First-principles data

We ran r²SCAN on O diffusion in bulk hcp Ru (remark: this method missed its lab check) and found that its excess energy of O on a substitutional site over the most favorable O configuration there is 0.29 eV and its energy difference between interstitial O and the most stable state of O there is 0.00 eV.

When oxygen diffusion in the Rh lattice is calculated with r2SCAN+rVV10 (remark: the same calculation in r2SCAN missed its lab check), the excess energy of O on a substitutional site over the most favorable O configuration there is 0.31 eV and the energy difference between interstitial O and the most stable state of O there is 0.00 eV.

When O diffusion along the Σ5 (310)[001] symmetric tilt grain boundary in bcc Mo is calculated with RPBE (remark: the same calculation in r2SCAN missed its lab check), the excess energy of O on a substitutional site over the most favorable O configuration there is 1.09 eV and the energy difference between interstitial O and the most stable state of O there is 0.00 eV.